At the r2SCAN+rVV10 level, a film of Si(110) [Fd-3m] on TlErS2(0001) [R-3m] shows an interface separation energy of 0.493 J/m^2, a shortest film–substrate distance of 2.59 Å and an interface dipole potential of 1.17 eV.

At the r2SCAN+rVV10 level, a film of PdSi(011) [Pnma] on Al(100) [Fm-3m] shows an interface separation energy of 2.16 J/m^2, a shortest film–substrate distance of 2.40 Å and a contact potential difference Φ(PdSi) − Φ(Al) of 0.504 eV.

At the r2SCAN+rVV10 level, a film of Au(111) [Fm-3m] on ThCu2P2(0001) [P-3m1] (remark: this method failed a lab check: work of separation) shows an interface separation energy of 1.68 J/m^2.

At the r2SCAN+rVV10 level, Pm-3m YMg(110) on P63/mmc Mg(10-10), fit 4 shows an interface separation energy of 1.73 J/m^2, a shortest film–substrate distance of 2.98 Å and a contact potential difference Φ(YMg) − Φ(Mg) of 0.0327 eV.